First-principles data

* trigonal Ga2InAs2Sb (No. 156), +1.2% axial strain in the [1-100] direction: PBEsol energy relative to the unstrained cell 0.857 meV/atom, uniaxial stress, positive in tension 0.907 GPa
* hexagonal ZrSi (No. 194), biaxially strained by -0.8% in the (0001) plane: LDA energy relative to the unstrained cell 1.233 meV/atom, mean in-plane stress, positive in tension -1.129 GPa
* monoclinic ordered Sn0.1Si0.4Ge0.5 (No. 8), biaxially strained by +3.6% in the (010) plane: PBE energy relative to the unstrained cell 27.07 meV/atom, mean in-plane stress, positive in tension 4.843 GPa
* orthorhombic WNbO4 (No. 65), biaxially strained by +1.6% in the (001) plane: PBE (remark: doubtful) energy relative to the unstrained cell 9.114 meV/atom